First-principles data

1. AuSbSe (Pca21): r2SCAN+rVV10 mean Bader charge (Au) -0.28 e, mean Bader charge (Sb) 0.70 e, mean Bader charge (Se) -0.41 e
2. Sr2Pt4ZnSi3 (P-4m2): r²SCAN states at Fermi level with spin-orbit coupling 0.48 per eV per atom
3. C23H15BrO (P21): r2SCAN+rVV10 electrons per atom (filled shells, C 2p) 2.8, band centre from the valence band top (filled shells, C 2p) -5.26 eV, electrons per atom (filled shells, H 1s) 0.7, band centre from the valence band top (filled shells, H 1s) -6.16 eV, electrons per atom (filled shells, O 2p) 4.1, band centre from the valence band top (filled shells, O 2p) -4.95 eV
4. Rb3Ce2SnS6 (C2/m): r2SCAN+rVV10 largest spin moment within a sphere 0.57 μB
5. Hf2FePd (P4/mmm): r²SCAN plasma frequency 4.21 eV, rms Fermi velocity 4.58 ×10⁵ m/s, resistivity times mean free path 13.5 ×10⁻¹⁶ Ω m², lowest plasma frequency 2.74 eV, highest plasma frequency 4.78 eV, resistivity times mean free path along best axis 10.9 ×10⁻¹⁶ Ω m²
6. Sc3Ir (Cmcm): r²SCAN colour CIELAB (L*) 77, colour CIELAB (a*) -2, colour CIELAB (b*) 9, colour CIELAB (C*) 9
7. Mn4Ge2CN (P-3m1): r²SCAN field gradient Vzz (Ge) -15.9 ×10²¹ V/m², field gradient's asymmetry (Ge) 0.29, quadrupole coupling size (Ge) 75.4 MHz, highest NQR line (Ge) 12.5 MHz, field gradient Vzz (C) -0.34 ×10²¹ V/m², field gradient's asymmetry (C) 0.02
8. NH4Ti(C2O4)2·2H2O (P6_422): r2SCAN+U+rVV10 mean electron effective mass 8.70 m_e
9. Hf2WZn (P4/mmm): r²SCAN interband ε2 (3 eV) 18, interband ε2 (5 eV) 12
10. KAu(N3)4 (C2/c): r2SCAN shifted to the HSE06 gap refractive index at 589 nm (at 27° from c) 1.58, refractive index at 589 nm (along b) 2.46, refractive index at 589 nm (at 29° from a) 2.60
11. Rh2AuZn8 (C2/m): r²SCAN absorption of a small sphere in water (400 to 700 nm) 17 μm²/μm³, absorption of a small sphere in water (700 to 1350 nm) 4.6 μm²/μm³
12. MnSnF4 (P-1): r2SCAN+U elastic constant (C24) 7.8 GPa, elastic constant (C25) 8.3 GPa, elastic constant (C26) 4.6 GPa, elastic constant (C34) 4.8 GPa, elastic constant (C35) 15.0 GPa, elastic constant (C36) -0.2 GPa
13. Cu2Ge (Pnma): r²SCAN electrons per atom (filled shells, Cu 3d) 9.7, band centre from the Fermi level (filled shells, Cu 3d) -3.49 eV, electrons per atom (filled shells, Ge 4s) 1.6, band centre from the Fermi level (filled shells, Ge 4s) -8.79 eV, electrons per atom (filled shells, Ge 4p) 3.2, band centre from the Fermi level (filled shells, Ge 4p) -4.15 eV
14. ScPd2Cu3 (C2/c): r²SCAN permittivity at 633 nm (ε1) -0.11, permittivity at 633 nm (ε2) 17
15. RbBiCo2Cl8 (R-3): r2SCAN+U+rVV10 mean Bader basin volume (Rb) 29.5 Å³, mean Bader basin volume (Bi) 20.2 Å³, mean Bader basin volume (Co) 12.9 Å³, mean Bader basin volume (Cl) 30.7 Å³
16. CaAg2Au2 (I4/mmm): r²SCAN permittivity at 633 nm (ε1) -4.0, permittivity at 633 nm (ε2) 14
17. Po2Se3 (C2/m): r2SCAN+rVV10 mean Bader basin volume (Po) 27.5 Å³, mean Bader basin volume (Se) 29.5 Å³
18. Fe4Co2SnSi (P-4m2): r²SCAN magnetisation 1.45 T, spin polarisation at Fermi level -39 %
19. SrLa2SnN4 (Cmcm): HSE06 calculated band gap 1.54 eV
20. HfTiNb (C2/m): r²SCAN quadrupole coupling size (Ti) 17.4 MHz, highest NQR line (Ti) 3.65 MHz, field gradient Vzz (Nb) 2.13 ×10²¹ V/m², field gradient's asymmetry (Nb) 0.31, quadrupole coupling size (Nb) 16.5 MHz, highest NQR line (Nb) 2.72 MHz
21. C8H12MnN2O4S (Pmc21): r2SCAN+rVV10 shifted to the HSE06 gap refractive index at long wavelengths 1.66, electronic permittivity 2.75, refractive index at 589 nm 1.68, birefringence at long wavelengths 0.085, birefringence at 589 nm 0.093, Abbe number 44
22. RbFeZrSe3 (P2_1/m): r2SCAN+rVV10 field gradient Vzz (Rb) -3.53 ×10²¹ V/m², field gradient's asymmetry (Rb) 0.39, quadrupole coupling size (Rb) 11.4 MHz, highest NQR line (Rb) 5.84 MHz, field gradient Vzz (Fe) -8.33 ×10²¹ V/m², field gradient's asymmetry (Fe) 0.31
23. CaScAu4Al2 (R-3m): r²SCAN nearest neighbours (Au–Al) 2.71 Å, nearest neighbours (Sc–Au) 2.74 Å, nearest neighbours (Ca–Au) 3.07 Å
24. La2CoPdC (P4/mmm): r²SCAN net magnetic moment 0.00 μB/atom